Computed values

With LAK on r²SCAN geometries, we obtain for a Zn atom (bonded to 4 O; 3.60 Å from the defect) at an O vacancy (charge 0; the missing O was bonded to 3 In; nearest metals In at 1.6 Å, In at 2.0 Å, In at 2.1 Å, Zn at 3.6 Å and Zn at 3.6 Å) in amorphous indium zinc oxide with an atomic In:Zn ratio of 2:1 (remark: such values missed their lab check; a learned potential made the glass; the sign means little, as η is near 1) a quadrupole coupling C_Q of ⁶⁷Zn of -11.2 MHz.
With PBEsol on r²SCAN geometries, we obtain for a substitutional Ir impurity at the Nb site (Ir(Nb)) in niobium silicide NbSi2 (P6_222, no. 180) (remark: not checked against measurements) a solution energy (against bulk Ir and bulk Nb) of 1.19 eV.
Calculations on the reaction CH3C(CH2)N* → CH3CN* + CH2* on Si-terminated CoSi2(111) precovered with 5.4 N per nm² (1.12 nm² cell) with harmonic transition-state theory on RPBE//rev-vdW-DF2 (remark: the surface itself rearranges; the layer has a lower arrangement that the search missed; the barrier may be too high, as the path starts above the reactants' lowest state; may include a further rebuilding of the surface; the layer is metastable) yield a log10 of the forward rate constant in s⁻¹ (200 °C) of -12.1, a log10 of the forward rate constant in s⁻¹ (300 °C) of -7.7 and a log10 of the forward rate constant in s⁻¹ (400 °C) of -4.6.
Calculations on the band of the antisymmetric Ge-O stretch of OH bonded to Ge (one mode per cell) at the reacting site after the step Ge-O-H* + HfCl4 → Ge-O-HfCl3* + HCl (earlier: GeCl4 binds at O-H and loses Cl as HCl, then H2O replaces the grafted group's Cl with OH, releasing HCl (three times)) on Q³ α-cristobalite SiO2(101) surface (4.9 SiOH nm⁻²) (1.6 nm² cell) with r²SCAN+rVV10 (remark: the product may have lower forms) yield a mean length of the stretching bonds of 1.742 Å, a Cartesian force constant between the bond's two atoms (along the bond) of 24.8 eV/Å² and a share of the named motion in the band of 56 %.
With r²SCAN+rVV10, we obtain for an F atom (bonded to 3 Co of the surface) of adsorbed atomic F on adsorbate-free Co (0001) facet (coverage 1.19 per nm²) a shortest bond length F-Co (to the surface) of 2.02 Å, a longest bond length F-Co (to the surface) of 2.03 Å and a height above the adsorbate-free surface's top heavy atom of 1.5 Å.
With rev-vdW-DF2, we obtain for the band of the C-H stretch of CH bonded to three C (16 modes per cell) on hydrogen-terminated diamond (111) surface with one H on each surface C (0.9 nm² cell) a mean length of the stretching bonds of 1.115 Å.
Calculations on a free-standing 0.97 nm thick (010) film of HfSi2 (Cmcm) (6 atomic layers, both faces Si-terminated and cut 2.10 Å above the next Hf layer) with DFT-r2SCAN yield a density of states at the Fermi level of 0.637 states/(eV atom).
Calculations on the bond-breaking step CH3OH* → CH3* + OH* on Rh(211) with a pre-adsorbed (Cp) layer of 1.7 nm⁻² (1.78 nm² cell) with harmonic transition-state theory on r²SCAN+rVV10//rev-vdW-DF2 (remark: the same calculation in rev-vdW-DF2 missed its lab check on clean surfaces' barriers; the layer rearranges into a higher form than its reference, and a lower one may exist; the search may have missed a lower arrangement of the layer; the slab's lower magnetic state isn't used) yield a log10 of the forward rate constant in s⁻¹ (200 °C) of -3.4, a log10 of the forward rate constant in s⁻¹ (300 °C) of -0.5, a log10 of the forward rate constant in s⁻¹ (400 °C) of 1.6, a log10 of the backward rate constant in s⁻¹ (300 °C, per site at unit coverages) of -11.1 and a log10 of the reaction probability per collision from the gas (300 °C, if the layer doesn't block it) of -9.6.
Calculations on a substitutional Ru impurity at the Sn site (Ru(Sn)) in tetragonal rutile SnO2 (charge 0, spin 1, about D2h symmetry, nucleus: Ru with 6 O at 1.98 to 2.01 Å, part of the defect and with the most spin) with r²SCAN on HSE06 geometries (remark: not checked against measurements) yield a quadrupole coupling eQVzz/h of ¹⁰¹Ru of 180 MHz.
With r²SCAN+rVV10, we obtain for Pca2₁ Hf0.5Zr0.5O2 with 6.25% Sr on cation sites, compensated by vacancies on 3.12% of O sites (clamped to the polar phase's (111) plane at 0% biaxial strain, in its own lowest orientation, one quasi-random Hf15Zr15Sr2O62 cell) a volume per cation site of 34.01 Å³ and a mean in-plane stress (positive if tensile) of 0.0 GPa.
With PBE0-D3(BJ)//ωB97X-D3(BJ), we obtain for the homogeneous gas-phase protolytic reaction between MoCl3F and HF producing MoCl2F2 and HCl (remark: the same calculation in ωB97M-V missed its lab check on transition metals' reaction enthalpies) a reaction enthalpy at 298 K of 18.4 kJ/mol.
With HISS, we obtain for H_i in a-In-Ga-Zn-O (In:Ga:Zn = 2:3:1) (174-atom sample no. 6, Fermi level at the conduction band minimum, against ½H2) (remark: a learned potential made the glass; not checked against measurements) a formation energy at the most stable site (charge +1) of -0.70 eV.
With transition-state theory with Eckart tunneling on CCSD(T)//ωB97X-D3(BJ), we obtain for the gas-phase protolysis Ta(OH)2F3 + H2O → Ta(OH)3F2 + HF (remark: the same calculation in ωB97M-V missed its lab check on rates; its basis overbinds saddles with such heavy atoms, so the barrier is probably too low) a log10 of the rate constant in cm³ molecule⁻¹ s⁻¹ (100 °C, high-pressure limit) of -15.2, a log10 of the rate constant in cm³ molecule⁻¹ s⁻¹ (200 °C, high-pressure limit) of -14.6, a log10 of the rate constant in cm³ molecule⁻¹ s⁻¹ (300 °C, high-pressure limit) of -14.2 and a log10 of the rate constant in cm³ molecule⁻¹ s⁻¹ (400 °C, high-pressure limit) of -13.9.
With DFT-r2SCAN, we obtain for the vacancy–B complex (V(Be)–B(Be)) in alpha-BeO (in its lowest form at each charge) (remark: not checked against measurements) a transition level above valence band (0/-1) of 1.31 eV, a pressure coefficient of the transition level's height above the valence band (0/-1) of 8 meV/GPa and a pressure coefficient of the transition level's depth below the conduction band (0/-1) of 41 meV/GPa.
Calculations on Al(CH3CH(CH2)CH3)3Br* on D0₂₃-ZrAl3(110) (Al-terminated) with r²SCAN+rVV10//rev-vdW-DF2 (remark: the same calculation in rev-vdW-DF2 missed its lab check) yield a formation energy (against Al(s), HBr(g), CH4(g) and H2(g)) of 5.72 eV.
With DFT-r2SCAN, we obtain for As-site Sb impurity at the Lomer edge dislocation with Ga core in gallium arsenide GaAs (F-43m, no. 216) (Burgers vector 1/2⟨110⟩, line along ⟨110⟩, glide plane (001), core structure: 5/7 ring, one defect per 16.0 Å of line) (remark: the crystal between the cell's cores is strongly sheared) a distance from Sb to its nearest atom (in the bulk, charge 0) of 2.59 Å, a Löwdin charge of Sb (in the bulk, charge 0) of 0.22 e and a relaxation volume (in the bulk, charge 0) of 11.3 Å³.
With HISS, we obtain for a substitutional Pt impurity at the Ga site (Pt(Ga)) in cubic GaP (net spin 0 μB at charge -1 and 1 μB at charge -2) (remark: the spin is unsure; this method missed its lab check) a transition level above valence band (-1/-2) of 1.68 eV and a transition level below conduction band (-1/-2) of 0.86 eV.
Calculations on the vacancy–Sr complex (V(O)–Sr(Hf)) in ferroelectric orthorhombic HfO2 (charge +1, spin 1/2, on the O site with 3 Hf at a mean 2.10 Å, about C1 symmetry, nucleus: O with 3 Hf at 2.10 to 2.19 Å and 1 O at 2.19 Å, 2.19 Å from the atom with the most spin) with DFT-HSE06 (remark: this charge is never the stable one; the electron may be partly the host's own) yield a net p spin on the atom (in its PAW sphere) of 0.382 electrons.
Calculations on an O atom (bonded to 2 Ga and 1 Zn; 2.82 Å from the defect) at an O vacancy with one H 2.2 Å away (charge -1; as H on metal; the missing O was bonded to 2 Ga and 1 Zn; the metals nearest to the vacant site are Ga at 1.4 Å, Ga at 1.6 Å, Zn at 2.4 Å, Ga at 2.7 Å and Zn at 3.1 Å) in amorphous Ga-Zn oxide (Ga:Zn = 5:1) with DFT-r2SCAN (remark: such values missed their lab check; a learned potential made the glass; metals trap two of the electrons) yield a quadrupole coupling C_Q of ¹⁷O of 5.35 MHz and a field-gradient asymmetry η of 0.69.
With harmonic transition-state theory on RPBE//rev-vdW-DF2, we obtain for the reaction HI* → H* + I* on Ir(111) precovered with 3.1 acac per nm² (1.61 nm² cell, acac: acetylacetonate) (remark: the layer has a lower arrangement that the search missed; the barrier may be far too high, as the path may not begin at the reactant's lowest pose; the layer rearranges into a higher form than its reference, and a lower one may exist; the search may have missed a lower arrangement of the layer; the saddle is mainly another motion than the bond's breaking; the reactant is unbound in this method, so this means little) a log10 of the forward rate constant in s⁻¹ (200 °C) of -5.8, a log10 of the forward rate constant in s⁻¹ (300 °C) of -2.7 and a log10 of the forward rate constant in s⁻¹ (400 °C) of -0.5.
Calculations on N on O's site next to Si on Ge's site in rutile GeO2 (P42/mnm) (charge 0, spin 1/2, about C2v symmetry, nucleus: O with 1 Si at 1.80 Å and 2 Ge at 1.89 to 1.93 Å, 2.58 Å from the atom with the most spin, mean of 4 alike) with DD-PBE0 on HSE06 geometries yield an isotropic ¹⁷O hyperfine coupling a of -3.67 MHz, an axial ¹⁷O hyperfine coupling b (A∥ = a + 2b) of -3.12 MHz, a quadrupole coupling eQVzz/h of ¹⁷O of 7.46 MHz and a net spin on the atom (in its Voronoi cell) of 0.015 electrons.
With HSE06 on r²SCAN geometries, we obtain for a Zn atom (bonded to 4 O; 3.88 Å from the defect) at interstitial H (charge -1; as a hydroxyl; nearest metals In at 2.6 Å, Zn at 2.6 Å, Zn at 2.6 Å, In at 2.7 Å and In at 2.8 Å) in amorphous indium gallium zinc oxide with an atomic ratio of In:Ga:Zn = 2:1:2 (remark: such values missed their lab check; a learned potential made the glass; it may ionize in a larger cell; metals trap two of the electrons, and in HSE06 such forms are almost never as stable as charge +1; the sign means little, as η is near 1) a quadrupole coupling C_Q of ⁶⁷Zn of -19.7 MHz.
With DFT-r2SCAN, we obtain for an In atom (neighbours O at 2.04, 2.07, 2.10, 2.19 and 2.45 Å; nearest metal Zn at 2.87 Å; 6.17 Å from the defect) at an O vacancy holding one H (charge 0; as H on metal; the missing O was bonded to 2 In and 1 Zn; nearest metals In at 2.0 Å, Zn at 2.1 Å, In at 2.6 Å, Ga at 3.2 Å and Ga at 3.3 Å) in a-InGaZnO4 obtained at a quenching rate of 270 K ps⁻¹ (remark: not checked against measurements; a learned potential made the glass; it may ionize in a larger cell; this method's Ga and In couplings were 30 to 70% too small in two measured radicals; the isotropic part lacks core polarization; this form is never the stable one in HSE06) an isotropic ¹¹⁵In hyperfine coupling of 219 MHz, a principal ¹¹⁵In hyperfine value (smallest in size) of 216 MHz, a principal ¹¹⁵In hyperfine value (middle in size) of 216 MHz and a principal ¹¹⁵In hyperfine value (largest in size) of 224 MHz.
With r²SCAN+rVV10, we obtain for a neutral Mg atom on Al's site in clean AlN(11-20) surface (1.07 nm² cell) a mean length of the Mg atom's bonds to the host (in the top atomic layer) of 2.02 Å, a mean length of the Mg atom's bonds to the host (in the second atomic layer) of 2.04 Å, a mean length of the Mg atom's bonds to the host (in the fourth atomic layer) of 2.04 Å and a mean length of the Mg atom's bonds to the host (in the fifth atomic layer) of 2.04 Å.